{"compound": "bare β-Si3N4(0001)", "system": "Hf atom (bonded to 3 N and C, and to 3 N of the surface) of intact adsorbed HfCp(NMe2)3, coverage 0.67 per nm²", "method": "r2SCAN+rVV10", "remark": "the surface is metastable, as it has a lower form; partly dissociated, with a bond stretched by over 18%; at best metastable, as a reacted form is lower", "shortest bond length Hf-N [Å]": 2.15, "longest bond length Hf-N [Å]": 2.36, "bond length Hf-C [Å]": 2.59, "shortest bond length Hf-N (to the surface) [Å]": 2.22, "longest bond length Hf-N (to the surface) [Å]": 2.59, "height above the adsorbate-free surface's top heavy atom [Å]": 1.2}
{"compound": "amorphous In-Ga oxide (In:Ga = 2:1)", "system": "O atom (neighbours Ga at 1.88 Å (which has 4 O), In at 2.10 Å (5 O), In at 2.12 Å (5 O); 3.07 Å from the defect) at an O vacancy holding one H (charge -1; as H on metal; the missing O was bonded to 2 In and 1 Ga; nearest metals Ga at 1.9 Å, In at 2.2 Å, In at 2.3 Å, In at 3.0 Å and In at 3.6 Å)", "method": "DFT (r2SCAN)", "remark": "such values missed their lab check; a learned potential made the glass; it may ionize in a larger cell; metals trap two of the electrons, and in HSE06 such forms are almost never as stable as charge +1; includes a lasting rearrangement of the glass", "quadrupole coupling C_Q of ¹⁷O [MHz]": 4.40, "field-gradient asymmetry η": 0.13}
{"compound": "wz-CdSe (P6_3mc) with 2.78% In substitution on the Cd sublattice, 4.9×10²⁰ cm⁻³", "system": "neutral dopants in a periodic supercell, lattice constants fixed at the undoped r2SCAN+rVV10 values, without SOC", "method": "LAK on r2SCAN geometries", "remark": "not checked against measurements", "band velocity relative to the undoped band's (corrected for the array's band folding, at the Fermi surface)": 0.94, "spectral weight kept by the unfolded band (at the Fermi surface) [%]": 79, "share of the band on In (at the Fermi surface) [%]": 14, "share of the band on the replaced atom before doping (at the Fermi surface) [%]": 1.3}
{"compound": "amorphous indium-gallium oxide (1:1 In:Ga)", "system": "O atom (neighbours Ga at 1.86 Å (which has 4 O), In at 2.09 Å (5 O), In at 2.12 Å (6 O)), non-defective cell, melt-quench realization 8", "method": "LAK ΔSCF on r2SCAN geometries", "remark": "not checked against measurements; a learned potential made the glass", "core-level O 1s binding-energy shift (relative to its element's mean in the defect-free film) [eV]": 0.05}
{"compound": "the gas-phase ligand exchange GaF3 + Al(N(CH3)2)3 → Ga(N(CH3)2)F2 + Al(N(CH3)2)2F", "method": "PBE0-D3(BJ)//ωB97X-D3(BJ)", "remark": "not checked against measurements", "reaction enthalpy at 298 K [kJ/mol]": -81.6}
{"compound": "H interstitial in amorphous In-Si-O (In:Si = 14:1)", "system": "average over O sites having 4 In–O bonds", "method": "DFT (r2SCAN)", "remark": "a learned potential made the glass; not checked against measurements", "energy relative to the average O site (charge +1) [eV]": 0.07}
{"compound": "substitutional C on the Si site with added F near the SiO2/4H-SiC{0001} interface", "system": "3.2 Å inside 4H-SiC from interface 1, SiO2/4H-SiC on the (0001) Si face", "method": "hybrid DFT (HSE06)", "remark": "one site in one model; its depth differs with its charge", "net spin moment (charge state +1) [μB]": 0.00}
{"compound": "hafnium orthosilicate", "space_group": "I41/amd", "system": "Zn incorporated on the Hf sublattice, spin-polarized, total moment 1 μB at charge state -1 and 0 μB at charge state -2", "method": "hybrid DFT (HSE06)", "remark": "one charge is never the lowest (negative U)", "mass-weighted displacement ΔQ between the charge states (-1/-2) [amu^½ Å]": 2.85, "largest displacement of an atom between the charge states (-1/-2) [Å]": 0.19}
{"compound": "zinc-blende ZnS", "space_group": "F-43m", "system": "Li interstitial, Δμi = 0 for all elements, relative to the elemental phases", "method": "r2SCAN with HSE06 band edges", "remark": "a lower state may be missing; not checked against measurements", "formation energy with Fermi level in mid gap [eV]": -0.80, "most stable charge with Fermi level in mid gap [e]": 1}
{"compound": "N vacancy near the interface of SiO2 on Si3N4 (model 2)", "system": "at a depth of 0.0 Å in amorphous Si3N4 from interface 1", "method": "DFT (r2SCAN)", "remark": "one site in one model; shallow levels aren't counted; its rebonding leaves an atom further out short of a bond", "stable charge with the Fermi level at the VBM of amorphous Si3N4 [e]": 1, "stable charge with the Fermi level at the CBM of amorphous Si3N4 [e]": -1}
{"compound": "N replacing O near the interface of an amorphous SiO2 layer on amorphous InGaZnO4", "system": "layer: amorphous InGaZnO4, distance from interface 1: 6.5 Å, bonded atoms: 1 Ga + 1 In + 1 Zn", "method": "HISS", "remark": "one site in one model; includes a wider rearrangement of the stack; a lower state of another sort isn't counted; not converged with the cell's size; an unsure charge correction; the same calculation in HSE06 missed its lab check", "effective correlation energy U (charge +4) [eV]": 1.67}
{"compound": "amorphous In-Ga oxide (In:Ga = 1:5)", "system": "Ga atom (bonded to 4 O; 3.89 Å from the defect) at interstitial H (charge +1; as a hydroxyl; nearest metals Ga at 2.3 Å, Ga at 2.6 Å, Ga at 2.8 Å, Ga at 2.8 Å and Ga at 2.8 Å)", "method": "DFT (r2SCAN)", "remark": "not checked against measurements; a learned potential made the glass; without the cell's charged background, about 0.2 eV higher per unit of positive charge; with the core hole its sign may differ", "initial-state Ga 1s binding-energy shift (relative to its element's mean in the defect-free film) [eV]": 0.08, "initial-state Ga 1s binding-energy shift (relative to the same atom without the defect) [eV]": 0.38}
{"compound": "amorphous CaMgSi2O6", "system": "reaction Ca-O + H2 → Ca-H + H-O of one molecule with one Ca-O bond, at one 2.24 Å bond picked for a low transition state, with the attacked Ca bonded to 5 O, and the leaving O to 1 Si, 1 Mg and 1 Ca at angles of 99° and 107° to the bond, in the product", "method": "r2SCAN+rVV10", "remark": "a learned potential made the glass; other bonds change too; the attacked bond doesn't fully break", "distance from the attacked Ca to the leaving O [Å]": 2.43, "distance from the attacked Ca to the molecule's attacking H [Å]": 2.17, "distance from the molecule's attacking H to the transferred H [Å]": 2.97, "distance from the leaving O to the transferred H [Å]": 1.00}
{"compound": "low quartz (silicon dioxide)", "system": "complex of F incorporated on the O sublattice and Sn incorporated on the Si sublattice, ground-state configuration in each charge state", "method": "hybrid DFT (HSE06)", "remark": "the supercell may bias an open shell's anisotropy; not checked against measurements", "slope of the formation energy with tensile biaxial strain in the (001) plane (charge 0) [meV/%]": -123, "slope of the formation energy with tensile strain under uniaxial stress along [100] (charge 0, minimum over orientations) [meV/%]": -83, "slope of the formation energy with tensile strain under uniaxial stress along [100] (charge 0, maximum over orientations) [meV/%]": -35}
{"compound": "Gd-substituted polar orthorhombic Hf0.5Zr0.5O2 with Gd on 12.5% of cation sites and 3.12% of the O sites vacant to compensate it", "system": "on a (111) polar-phase template at -2% epitaxial strain, in its own energetically favored orientation, one Hf14Zr14Gd4O62 quasirandom configuration", "method": "r2SCAN+rVV10", "volume per cation site [Å³]": 33.81, "mean in-plane stress (positive if tensile) [GPa]": -5.9}
{"compound": "a single O adatom on W(100)", "method": "RPBE", "remark": "not checked against measurements", "adsorption energy from the free atom (negative if bound) [eV]": -6.868}
{"compound": "Ge-doped SrZrO3 perovskite (1 Ge replacing Zr per 8 f.u.)", "system": "P-1, fully optimized at zero pressure, pseudocubic axes ordered a ≤ b ≤ c, single-domain fixed-cell response at 0 K", "method": "DFT (LDA)", "remark": "the same calculation in r2SCAN+rVV10 missed its lab check", "mean static permittivity": 35.5, "static permittivity along a": 36.6, "static permittivity along b": 35.7, "static permittivity along c": 34.1}
{"compound": "monoclinic zirconium oxide", "space_group": "P21/c", "system": "complex of Ge incorporated on the Zr sublattice and Hf incorporated on the Zr sublattice, charge 0, atom: Hf with 7 O at 2.04 to 2.24 Å, part of the defect", "method": "r2SCAN ΔSCF", "remark": "such values missed their lab check, which had only other elements; the frozen core may make Hf's shifts 10 to 20% too large", "core-level Hf 4f binding-energy shift (relative to Hf on Zr's site at charge 0) [eV]": -0.04, "initial-state part of the Hf 4f shift (relative to Hf on Zr's site at charge 0) [eV]": -0.04, "final-state (screening) part of the Hf 4f shift (relative to Hf on Zr's site at charge 0) [eV]": 0.00}
{"compound": "ruthenium metal", "space_group": "P63/mmc", "system": "interstitial H paired with Cu substituting for Ru, supercell, N_sites = 96", "method": "DFT (r2SCAN)", "remark": "not checked against measurements", "binding energy (of the most stable configuration found, positive if they attract) [eV]": 0.063}
{"compound": "initially bare rutile GeO2(110), after adsorbing 5.6 HF per nm²", "system": "removal of one surface atom as GeF4(g), 1.07 nm² cell", "method": "r2SCAN+rVV10", "remark": "not checked against measurements; an upper bound; sensitive to the slab's thickness", "removal energy (at the easiest site found, with any ligands taken from the surface) [eV]": 5.33}
{"compound": "gaseous SiMe3(NCO)", "system": "name: (isocyanato)trimethylsilane", "method": "binary-encounter-Bethe (BEB) theory on G0W0 levels//ωB97X-D3(BJ)", "remark": "not checked against measurements", "electron-impact ionization rate coefficient (Maxwellian electrons, kT = 2 eV) [m³/s]": 2.4e-16, "electron-impact ionization rate coefficient (Maxwellian electrons, kT = 3 eV) [m³/s]": 2.4e-15, "electron-impact ionization rate coefficient (Maxwellian electrons, kT = 5 eV) [m³/s]": 1.9e-14, "electron-impact ionization rate coefficient (Maxwellian electrons, kT = 10 eV) [m³/s]": 1.1e-13}
{"compound": "SiO2 on Si0.5Ge0.5(001) biaxially strained to the Si lattice constant", "system": "O atom (bonded to 2 Si at 1.62 to 1.64 Å with an angle of 138°; 2.5 Å from the defect's centre; 0.8 Å into the Si0.5Ge0.5 from the interface) at interstitial H (charge -1; 1.0 Å into the amorphous SiO2 from the interface) in a stack", "method": "r2SCAN ΔSCF on HSE06 geometries", "remark": "atoms' shifts narrowly missed their lab check; one small model of the interface; the alloy is an ordered stand-in; includes a wider rearrangement of the stack; atoms move off their sites; includes this model's interface dipole", "core-level O 1s binding-energy shift (relative to the mean line inside the amorphous SiO2 without the defect) [eV]": -1.93}
{"compound": "Al2O3 film on the As-terminated In0.5Ga0.5As(001) substrate", "system": "Ga atom (bonded to 1 S at 2.28 Å and 3 As at 2.49 to 2.54 Å; bonded to the added S; 2.5 Å into the In0.5Ga0.5As from the interface) at an As dangling bond (backed by one As, one Ga and one In) with S in place of the As (charge -2; 1.0 Å into the In0.5Ga0.5As from the interface) in a stack", "method": "HSE06 ΔSCF", "remark": "atoms' shifts narrowly missed their lab check; one small model of the interface; the alloy is an ordered stand-in; includes a wider rearrangement of the stack", "core-level Ga 2p binding-energy shift (relative to the same atom without the defect) [eV]": -0.60}
{"compound": "bare GaAs(110)", "system": "etch step (*As)2(*AsH)GaCl → the surface without it + GaCl(g) (GaCl leaving; once the site has reacted with 1 HCl), 1.35 nm² cell", "method": "rev-vdW-DF2//r2SCAN+rVV10", "remark": "not checked against measurements; a spin crossing wasn't calculated; it's only for a move to another site; the saddle may be that of another motion", "overall barrier (largest rise from any state to a later one, desorption included) [eV]": 2.27}
{"compound": "an antiparallel bilayer of MgCl2 on HfS2 in AbC CbA stacking", "system": "sites lettered from the bottom, anions in capitals, strained to a common lattice", "method": "HSE06-D3(BJ) on r2SCAN+rVV10 geometries", "remark": "not checked against measurements; sensitive to the layer spacing, which this method didn't relax", "energy relative to AbC AcB stacking [meV per unit cell]": 75.77}
{"compound": "reaction Al(N(CH3)2)3* → Al(N(CH3)2)2* + N(CH3)2* on Al/Ni-terminated NiAl(110) precovered with 4.3 N(CH3)2 per nm²", "system": "1.64 nm² of surface per periodic cell", "method": "optB88-vdW//rev-vdW-DF2", "remark": "the same calculation in rev-vdW-DF2 missed its lab check on clean surfaces' barriers; the barrier may be far too high, as the path may not begin at the reactant's lowest pose; the saddle has no imaginary mode on a rigid slab; the layer rearranges into a higher form than its reference, and a lower one may exist; the search may have missed a lower arrangement of the layer; it binds differently on the clean surface", "energy of the transition state less that on the clean surface, both relative to the gas [eV]": 3.46}
{"compound": "pristine RuAl(110)", "system": "ordered monolayer of the phosphonic acid C18H39O3P (R-PO(OH)2 → RPO3H* + ½ H2, R = octadecyl), Γ = 3.99 molecules nm⁻², 1/cell", "method": "rev-vdW-DF2", "remark": "this kind of calculation missed its lab check; r2SCAN+rVV10's magnetism here may be an artefact; such changes were mostly too negative", "change in work function on coating [eV]": -1.23}
{"compound": "interstitial hydrogen near the SiO2/Si(111) heterointerface", "system": "on the a-SiO2 side, 2.0 Å from interface 1, bonds: 1 O at charge +1, 1 Si at charge -1", "method": "TASK", "remark": "one site in one model; shallow levels aren't counted; its rebonding leaves an atom further out short of a bond; the defect moves or rebonds away from this site", "stable charge across the gap of Si [e]": 0.00}
{"compound": "surface reaction N2H4(ads) → 2 NH2(ads) on Ir(211) with 1.6 EtCp per nm² coadsorbed", "system": "1.82 nm² of surface per periodic cell", "method": "r2SCAN+rVV10//rev-vdW-DF2", "remark": "the same calculation in rev-vdW-DF2 missed its lab check on clean surfaces' barriers; any barrier to entering the layer is left out", "energy of the transition state relative to the gas-phase reactant [eV]": -1.62}
{"compound": "amorphous 1:1:2 indium-gallium-zinc oxide", "system": "Zn atom (neighbours O at 1.84, 1.85 and 1.99 Å; nearest metal Ga at 2.96 Å; 2.58 Å from the defect) at an O vacancy (charge +2; the missing O was bonded to 2 Ga and 1 Zn; nearest metals Zn at 2.6 Å, Ga at 2.9 Å, Ga at 3.0 Å, Zn at 3.1 Å and Zn at 3.2 Å)", "method": "r2SCAN ΔSCF", "remark": "not checked against measurements; a learned potential made the glass; includes a lasting rearrangement of the glass; without the cell's charged background, about 0.2 eV higher per unit of positive charge", "core-level Zn 2p binding-energy shift (relative to its element's mean in the defect-free film) [eV]": 0.68}
{"compound": "dissociation of C2H4* into CH2CH* and H* on the Si-terminated HfSi(210) surface (lattice parameters b < c < a)", "method": "optB88-vdW//rev-vdW-DF2", "remark": "not checked against measurements", "reaction energy (each species adsorbed separately) [eV]": -0.04}
{"compound": "initially adsorbate-free TiN(100) slab with F added at an areal density of 1.4 nm⁻²", "system": "recoil ejection of TiF from the surface, single 8.762 eV recoil event, entire TiF fragment knocked perpendicularly away from the surface, initially held by 5 Ti–N bonds with its Ti atom 1.83 Å lower than the highest atom, lateral cell area 0.71 nm², 0 K", "method": "r2SCAN molecular dynamics", "gain in potential energy (at 10.25 fs) [eV]": 0.71, "gain in potential energy (at 22 fs) [eV]": 2.44, "gain in potential energy (at 35.47 fs) [eV]": 4.57, "gain in potential energy (at 51.57 fs) [eV]": 5.73, "gain in potential energy (at 74.03 fs) [eV]": 6.93, "gain in potential energy (at 104.9 fs) [eV]": 7.51}